formula  symmetry  case  method  result
BaZn  -  (110) film, about 11 Å thick, with Zr for the outermost Ba  DFT (PBEsol)  computed band gap 0.00 eV
AlBAs2  R3m, rhombohedral  (11-20) surface plane, 3.7 Å thick film  r2SCAN+D3(BJ)  ionization energy 5.64 eV